Simulation summary

Ba2 Bi1 Cu4 Sn3 in P-4m2, under biaxial strain of +2% in the (100) plane, other dimensions fixed by DFT (PBEsol) (remark: doubtful) → density of states within about 0.2 eV of the Fermi level 0.548 states/eV per atom
F6 Pd1 Ta1 in Fm-3m by DFT (LDA) → formation energy -2.6 eV per atom
Ag2 S4 Si1 Zn1 in Pc, +3% axial strain along [010] at fixed cross-section by DFT (r2SCAN) → mean electron effective mass 0.22 electron masses
In1 Pd3 Sn2 in P-6m2, external pressure of 3 GPa by SOGGA11 → density of states within about 0.2 eV of the Fermi level 0.467 states/eV per atom
Ca2Cd3Cu2 in C2/m by DFT (r2SCAN) → formation energy -0.2 eV per atom
Ag10 Al1 Cd1 in C2/m by TM → calculated band gap 0.0 eV
Bi1 Te1 in Fm-3m, +1.5% biaxial strain parallel to (001) by PBEsol+SOC → calculated band gap 0.0 eV
Pt5 Rh1 in Cmmm, constrained to the RhRu5 lattice by DFT (r2SCAN) → mean distance to the nearest neighbour 2.663 Å, mean distance from the Pt site to its 12 nearest neighbours 2.679 Å